DFT results

Compound, System, Method, Remark, Result
splitting of CH2NC* into CH2* + CN* on the mixed nickel/silicon-terminated NiSi(111) surface, -, harmonic transition-state theory on optB88-vdW//rev-vdW-DF2, the same calculation in rev-vdW-DF2 missed its lab check on barriers; the surface itself rearranges, "log10 k_f(200 °C) in s⁻¹ -0.7; log10 k_f(300 °C) in s⁻¹ 1.9; log10 k_f(400 °C) in s⁻¹ 3.7; log10 of the reverse rate coefficient in s⁻¹ per surface site at 300 °C, for unit coverages of the reacting species -2.7"
the reaction MoCp2Cl2* + B* → MoCp2Cl* + BCl* on Mo(110), -, harmonic transition-state theory on RPBE//rev-vdW-DF2, "the barrier may be far too high, as the path may not begin at the reactant's lowest pose", "200 °C forward rate constant per site at unit coverages, log10(k/s⁻¹) -0.5; 300 °C forward rate constant per site at unit coverages, log10(k/s⁻¹) 1.9; 400 °C forward rate constant per site at unit coverages, log10(k/s⁻¹) 3.6; log10 of the reverse rate coefficient in s⁻¹ per surface site at 300 °C, for unit coverages of the reacting species -17.2"
cleavage of cyclo[CH(SiCl3)CHCHCHCH]* into C5H5* and SiCl3* on the Si-terminated (021) facet of C49-phase TiSi2 (cell edges a < c < b), -, harmonic transition-state theory on optB88-vdW//rev-vdW-DF2, the same calculation in rev-vdW-DF2 missed its lab check on barriers; a much lower path may exist; DFT didn't follow the whole path, "log10 k_f(200 °C) in s⁻¹ -1.0; log10 k_f(300 °C) in s⁻¹ 1.6; log10 k_f(400 °C) in s⁻¹ 3.4; log10 of the reverse rate coefficient in s⁻¹ per surface site at 300 °C, for unit coverages of the reacting species -1.5; reactive sticking coefficient at 300 °C (log10) -7.1"
the reaction NiCp(NO)* → Ni(cyclo[CCHCHCHCH])(NO)* + H* on Al/Ni-terminated NiAl(110), -, harmonic transition-state theory on RPBE//rev-vdW-DF2, -, "log10 k_f(200 °C) in s⁻¹ -5.6; log10 k_f(300 °C) in s⁻¹ -2.4; log10 k_f(400 °C) in s⁻¹ -0.2; log10 of the reverse rate coefficient in s⁻¹ per surface site at 300 °C, for unit coverages of the reacting species 4.7; reactive sticking coefficient at 300 °C (log10) -15.3"
dissociation of adsorbed PO into adsorbed O and P on Rh(111), -, harmonic transition-state theory on RPBE//rev-vdW-DF2, -, "log10 k_f(200 °C) in s⁻¹ -4.5; log10 k_f(300 °C) in s⁻¹ -1.5; log10 k_f(400 °C) in s⁻¹ 0.6; log10 of the reverse rate coefficient in s⁻¹ per surface site at 300 °C, for unit coverages of the reacting species 3.4"
CH2C(O)CHCO* → CHC(O)CHCO* + H* on Co(0001), -, harmonic transition-state theory on optB88-vdW//rev-vdW-DF2, the same calculation in rev-vdW-DF2 missed its lab check on barriers, "log10 k_f(200 °C) in s⁻¹ 5.5; log10 k_f(300 °C) in s⁻¹ 6.9; log10 k_f(400 °C) in s⁻¹ 7.9; log10 of the reverse rate coefficient in s⁻¹ per surface site at 300 °C, for unit coverages of the reacting species 9.1"
SiClN(CH3)2* dissociation to N(CH3)2* + SiCl* on Si-terminated MoSi2(112) (tetragonal phase), -, harmonic transition-state theory on rev-vdW-DF2, this method missed its lab check on barriers, log10 k_f(200 °C) in s⁻¹ 11.6; log10 k_f(300 °C) in s⁻¹ 11.8; log10 k_f(400 °C) in s⁻¹ 12.0
Ta(HBr)(NH2)Br4* → Ta(NH2)Br4* + HBr* on the N-terminated ε-TaN(10-11) surface, -, harmonic transition-state theory on rev-vdW-DF2, "this method missed its lab check on barriers; only an estimate, as no saddle converged; a reactant or product has no intact minimum; further bonds break past the saddle", log10 k_f(200 °C) in s⁻¹ 12.4; log10 k_f(300 °C) in s⁻¹ 12.4; log10 k_f(400 °C) in s⁻¹ 12.4
CNC(CH2)NC(a) → CH2CNC(a) + CN(a) on Ru(0001) precovered with 7.9 × 10¹⁴ CH/cm², 1.02 nm² cell, harmonic transition-state theory on optB88-vdW//rev-vdW-DF2, the same calculation in rev-vdW-DF2 missed its lab check on clean surfaces' barriers; the layer rearranges into a lower form than its reference; the layer has a lower arrangement that the search missed; counts from the reactant's rearranged layer, "log10 k_f(200 °C) in s⁻¹ 1.4; log10 k_f(300 °C) in s⁻¹ 3.6; log10 k_f(400 °C) in s⁻¹ 5.1; log10 of the reverse rate coefficient in s⁻¹ per surface site at 300 °C, for unit coverages of the reacting species 3.1"
TiNI3(ads) → TiNI2(ads) + I(ads) on TiN(100) with mixed N/Ti termination, -, harmonic transition-state theory on optB88-vdW//rev-vdW-DF2, the same calculation in rev-vdW-DF2 missed its lab check on barriers, "log10 k_f(200 °C) in s⁻¹ 9.3; log10 k_f(300 °C) in s⁻¹ 9.8; log10 k_f(400 °C) in s⁻¹ 10.2; log10 of the reverse rate coefficient in s⁻¹ per surface site at 300 °C, for unit coverages of the reacting species 10.1"
SiBr2N(CH3)2* dissociation into N(CH3)2* + SiBr2* on the silicon-terminated (210) surface of TiSi (b < c < a setting), -, harmonic transition-state theory on optB88-vdW//rev-vdW-DF2, the same calculation in rev-vdW-DF2 missed its lab check on barriers, "log10 k_f(200 °C) in s⁻¹ 4.4; log10 k_f(300 °C) in s⁻¹ 5.7; log10 k_f(400 °C) in s⁻¹ 6.7; log10 of the reverse rate coefficient in s⁻¹ per surface site at 300 °C, for unit coverages of the reacting species 8.8"
decomposition of adsorbed Al(N(CH3)2)I2 to adsorbed Al(N(CH3)2)I and an adsorbed iodine atom on the aluminum-terminated (110) surface of γ-TiAl, -, harmonic transition-state theory on rev-vdW-DF2, this method missed its lab check on barriers, "log10 k_f(200 °C) in s⁻¹ 12.0; log10 k_f(300 °C) in s⁻¹ 12.0; log10 k_f(400 °C) in s⁻¹ 12.1; log10 of the reverse rate coefficient in s⁻¹ per surface site at 300 °C, for unit coverages of the reacting species 11.4; reactive sticking coefficient at 300 °C (log10) 0.0"
the reaction SiClF* → SiF* + Cl* on Si-terminated NiSi2(111), -, harmonic transition-state theory on r2SCAN+rVV10//rev-vdW-DF2, the same calculation in rev-vdW-DF2 missed its lab check on barriers, "log10 k_f(200 °C) in s⁻¹ 9.5; log10 k_f(300 °C) in s⁻¹ 10.0; log10 k_f(400 °C) in s⁻¹ 10.4; log10 of the reverse rate coefficient in s⁻¹ per surface site at 300 °C, for unit coverages of the reacting species 8.5"
the reaction SiI3N(C(CH3)(NCH(CH3)2))(CH(CH3)2)* → iPr-amd* + SiI3* on Co/Si-terminated CoSi(100), "iPr-amd: N,N'-diisopropylacetamidinate", harmonic transition-state theory on rev-vdW-DF2, "this method missed its lab check on barriers; an adsorbate has partly split; a lower, chelated state may have been missed; only an estimate, as no saddle converged", log10 k_f(200 °C) in s⁻¹ -5.6; log10 k_f(300 °C) in s⁻¹ -2.3; log10 k_f(400 °C) in s⁻¹ 0.0
elementary step Co(CH2CHCH2)(CO)2* + * → Co(CH2CHCH2)(CO)* + CO* on Si-terminated CoSi2(111), -, harmonic transition-state theory on rev-vdW-DF2, "this method missed its lab check on barriers; no saddle, as the path falls straight to the products", "log10 k_f(200 °C) in s⁻¹ 10.9; log10 k_f(300 °C) in s⁻¹ 11.3; log10 k_f(400 °C) in s⁻¹ 11.6; log10 of the reverse rate coefficient in s⁻¹ per surface site at 300 °C, for unit coverages of the reacting species 1.0"
elementary step BHOH* + * → BH* + OH* on W(110), -, harmonic transition-state theory on RPBE//rev-vdW-DF2, -, "log10 k_f(200 °C) in s⁻¹ 0.2; log10 k_f(300 °C) in s⁻¹ 2.3; log10 k_f(400 °C) in s⁻¹ 3.9; log10 of the reverse rate coefficient in s⁻¹ per surface site at 300 °C, for unit coverages of the reacting species 3.6"
surface decomposition of CH2OH* to CHOH* + H* on the Si termination of Mo5Si3(110), -, harmonic transition-state theory on r2SCAN+rVV10//rev-vdW-DF2, "the same calculation in rev-vdW-DF2 missed its lab check on barriers; the barrier may be too low, as DFT didn't follow the whole path", "log10 k_f(200 °C) in s⁻¹ 7.1; log10 k_f(300 °C) in s⁻¹ 8.2; log10 k_f(400 °C) in s⁻¹ 9.0; log10 of the reverse rate coefficient in s⁻¹ per surface site at 300 °C, for unit coverages of the reacting species 7.2"
splitting of CH2OH* into CH2* + OH* on the mixed aluminum/scandium-terminated Al3Sc(111) surface, -, harmonic transition-state theory on RPBE//rev-vdW-DF2, -, "log10 k_f(200 °C) in s⁻¹ 6.8; log10 k_f(300 °C) in s⁻¹ 7.9; log10 k_f(400 °C) in s⁻¹ 8.6; log10 of the reverse rate coefficient in s⁻¹ per surface site at 300 °C, for unit coverages of the reacting species -7.4"
RuCl(CO)* dissociation to RuCl* + CO* over the Ru/Si-terminated CsCl-type RuSi(110) slab, -, harmonic transition-state theory on optB88-vdW//rev-vdW-DF2, the same calculation in rev-vdW-DF2 missed its lab check on barriers, "log10 k_f(200 °C) in s⁻¹ 3.6; log10 k_f(300 °C) in s⁻¹ 5.1; log10 k_f(400 °C) in s⁻¹ 6.2; log10 of the reverse rate coefficient in s⁻¹ per surface site at 300 °C, for unit coverages of the reacting species 6.9"
formation of SiH2OC(CH3)(CHC(CH3)(O))* and H* from SiH3OC(CH3)(CHC(CH3)(O))* on MnP-structured RhSi(011) terminated by Si atoms (axes chosen so that b < a < c), -, harmonic transition-state theory on RPBE//rev-vdW-DF2, "a lower, chelated state may have been missed; the saddle is mainly another motion than the bond's breaking", log10 k_f(200 °C) in s⁻¹ 12.4; log10 k_f(300 °C) in s⁻¹ 12.4; log10 k_f(400 °C) in s⁻¹ 12.5
Al(CH3)3I* → Al(CH3)3* + I* on Cu(111), -, harmonic transition-state theory on optB88-vdW//rev-vdW-DF2, "the same calculation in rev-vdW-DF2 missed its lab check on barriers; an adsorbate has partly split; only an estimate, as no saddle converged", log10 k_f(200 °C) in s⁻¹ 11.7; log10 k_f(300 °C) in s⁻¹ 11.9; log10 k_f(400 °C) in s⁻¹ 12.0
reaction Al(EtCp)(CH3)* → Al(CH3)* + (EtCp)* on Al/Co-terminated CoAl(110), -, harmonic transition-state theory on optB88-vdW//rev-vdW-DF2, the same calculation in rev-vdW-DF2 missed its lab check on barriers, "log10 k_f(200 °C) in s⁻¹ 8.3; log10 k_f(300 °C) in s⁻¹ 9.2; log10 k_f(400 °C) in s⁻¹ 9.8; log10 of the reverse rate coefficient in s⁻¹ per surface site at 300 °C, for unit coverages of the reacting species 7.2"
the reaction AlH(acac)* → AlH* + acac* on Ni(111), acac: acetylacetonate, harmonic transition-state theory on RPBE//rev-vdW-DF2, "only an estimate, as no saddle converged; further bonds break past the saddle", "log10 k_f(200 °C) in s⁻¹ -21.2; log10 k_f(300 °C) in s⁻¹ -15.4; log10 k_f(400 °C) in s⁻¹ -11.4; log10 of the reverse rate coefficient in s⁻¹ per surface site at 300 °C, for unit coverages of the reacting species 5.8"
Mo(NH)(CO)3* → Mo(CO)3* + NH* on the Mo/N-terminated β-Mo2N(001) surface, -, harmonic transition-state theory on RPBE//rev-vdW-DF2, -, "log10 k_f(200 °C) in s⁻¹ 6.9; log10 k_f(300 °C) in s⁻¹ 8.0; log10 k_f(400 °C) in s⁻¹ 8.8; log10 of the reverse rate coefficient in s⁻¹ per surface site at 300 °C, for unit coverages of the reacting species 12.0"
the reaction CH3CH2CHC* → CH3CHCHC* + H* on Al/Ir-terminated IrAl(110), -, harmonic transition-state theory on RPBE//rev-vdW-DF2, -, "log10 k_f(200 °C) in s⁻¹ 5.8; log10 k_f(300 °C) in s⁻¹ 7.0; log10 k_f(400 °C) in s⁻¹ 7.8; log10 of the reverse rate coefficient in s⁻¹ per surface site at 300 °C, for unit coverages of the reacting species 10.1"
surface step TiI* + H* → Ti* + HI* over Al-terminated Al3Ti(110), -, harmonic transition-state theory on optB88-vdW//rev-vdW-DF2, the same calculation in rev-vdW-DF2 missed its lab check on barriers; a lower minimum lies just before the saddle, "200 °C forward rate constant per site at unit coverages, log10(k/s⁻¹) -9.9; 300 °C forward rate constant per site at unit coverages, log10(k/s⁻¹) -5.8; 400 °C forward rate constant per site at unit coverages, log10(k/s⁻¹) -3.0"
reaction Al(CH3CH(CH2)CH3)I* → Al(CH3CH(CH2)CH3)* + I* on Al-terminated θ-CuAl2(001), -, harmonic transition-state theory on r2SCAN+rVV10//rev-vdW-DF2, the same calculation in rev-vdW-DF2 missed its lab check on barriers, "log10 k_f(200 °C) in s⁻¹ 8.3; log10 k_f(300 °C) in s⁻¹ 9.1; log10 k_f(400 °C) in s⁻¹ 9.6; log10 of the reverse rate coefficient in s⁻¹ per surface site at 300 °C, for unit coverages of the reacting species 8.7"
the reaction HCl* → Cl* + H* on Si-terminated NbSi2(10-12), -, harmonic transition-state theory on RPBE//rev-vdW-DF2, the saddle has no imaginary mode on a rigid slab; the saddle is mainly another motion than the bond's breaking, "log10 k_f(200 °C) in s⁻¹ 10.7; log10 k_f(300 °C) in s⁻¹ 10.8; log10 k_f(400 °C) in s⁻¹ 11.0; log10 of the reverse rate coefficient in s⁻¹ per surface site at 300 °C, for unit coverages of the reacting species 0.8; reactive sticking coefficient at 300 °C (log10) -3.4"
surface reaction CH2CH2CCCHCHC* + O* ⟶ CHCH2CCCHCHC* + OH* on the Ir(211) slab, -, harmonic transition-state theory on r2SCAN+rVV10//rev-vdW-DF2, the same calculation in rev-vdW-DF2 missed its lab check on barriers, "200 °C forward rate constant per site at unit coverages, log10(k/s⁻¹) -1.6; 300 °C forward rate constant per site at unit coverages, log10(k/s⁻¹) 1.0; 400 °C forward rate constant per site at unit coverages, log10(k/s⁻¹) 2.8; log10 of the reverse rate coefficient in s⁻¹ per surface site at 300 °C, for unit coverages of the reacting species -0.1"
SiBrN(CH3)2* dissociation to N(CH3)2* + SiBr* on Si-terminated WSi2(112) (tetragonal phase), -, harmonic transition-state theory on optB88-vdW//rev-vdW-DF2, the same calculation in rev-vdW-DF2 missed its lab check on barriers, "log10 k_f(200 °C) in s⁻¹ 11.7; log10 k_f(300 °C) in s⁻¹ 12.0; log10 k_f(400 °C) in s⁻¹ 12.2; log10 of the reverse rate coefficient in s⁻¹ per surface site at 300 °C, for unit coverages of the reacting species 9.8"
the reaction CH3CHCH2* → CH2CHCH2* + H* on Al/Rh-terminated RhAl(110), -, harmonic transition-state theory on r2SCAN+rVV10//rev-vdW-DF2, the same calculation in rev-vdW-DF2 missed its lab check on barriers, "log10 k_f(200 °C) in s⁻¹ 7.2; log10 k_f(300 °C) in s⁻¹ 8.2; log10 k_f(400 °C) in s⁻¹ 8.8; log10 of the reverse rate coefficient in s⁻¹ per surface site at 300 °C, for unit coverages of the reacting species 5.9; reactive sticking coefficient at 300 °C (log10) 0.0"